First-principles data

hydroxylated α-Al2O3(0001) with a bridging OH density of 15.3 nm⁻², band of the rock of CH3 bonded to Si (the 2nd highest in wavenumber of 3 such; 2 modes per cell) at the reacting site after the step O-H* + SiMe3(NMe2) → O-SiMe3* + HNMe2, cell area 1.4 nm²; r2SCAN+rVV10 (remark: such values missed their lab check in r2SCAN+rVV10; the product may have lower forms); position of the band's lowest-lying mode in the harmonic approximation 754 cm-1; maximum harmonic wavenumber among the band's modes 776 cm-1
a-SiC:H with 42 at.% H (modeled as Si40C44H60), reaction Si-C + H2O → Si-OH + H-C of one molecule with one Si-C bond, at one 1.91 Å bond picked for a low product, with the attacked Si bonded to 1 H and 3 C, and the leaving C to 1 H and 3 Si at angles of 101°, 103° and 131° to the bond; PBE0-D3(BJ) on r2SCAN+rVV10 geometries (remark: not checked against measurements; the glass is a bond-switching model); E(pre-reaction complex) − E(empty glass) − E(free molecule) -0.15 eV
gas-phase dissociative ionization e⁻ + PMe2(NHtBu) → PMe2 + NHtBu⁺ (rearranged) + 2 e⁻; B2GP-PLYP-D3(BJ)//ωB97X-D3(BJ) (remark: not checked against measurements); 0 K thermochemical limit for the reaction 8.11 eV
Ga DB backed by three N atoms near the Al0.25Ga0.75N(0001)/Al2O3 interface, 0.9 Å into the Al0.25Ga0.75N from interface 1, the Ga face, (0001), of Al0.25Ga0.75N against Al2O3, total charge 0, reaction: Ga-H + H′2 → Ga-H′ + HH′; r2SCAN (remark: one path at one site in one model; not checked against measurements); ΔEIS relative to a lone neutral passivated DB and H2 gas 0.88 eV; ΔETS relative to a lone neutral passivated DB and H2 gas 1.99 eV; EFS relative to isolated neutral passivated site + H2(g) 0.52 eV